DFT results

Calculations on a single silver adatom on tungsten (110) subjected to 1.5% in-plane biaxial compression with r2SCAN+rVV10 (remark: not checked against measurements) yield an activation energy for adatom hopping along the easiest direction of 0.211 eV.
With r2SCAN+rVV10, we obtain for an isolated titanium adatom on the (110) surface of tantalum subjected to 3% tensile biaxial strain (remark: not checked against measurements; functionals disagree on its spin) an activation energy for adatom hopping along the easiest direction of 0.272 eV.
With r2SCAN+rVV10, we obtain for a single W adatom on Ru(0001) with Sb in a quarter of its top layer (remark: not checked against measurements; the adatom is metastable, as it's lower once it enters or rearranges the surface; it may sink or react before it hops; the program warned about an electronic state; the slab's magnetism may be an artefact; the added element's arrangement is assumed) an activation energy for adatom hopping along the easiest direction of 1.350 eV and an E_exch, barrier for swapping with a top-layer atom of 1.007 eV.
With r2SCAN+rVV10, we obtain for an isolated Al adatom on Al(111) with 0.25 ML of Cr substituted into the surface layer (remark: not checked against measurements; the added element's arrangement is assumed) an activation energy for adatom hopping along the easiest direction of 0.129 eV and an E_exch, barrier for swapping with a top-layer atom of 0.675 eV.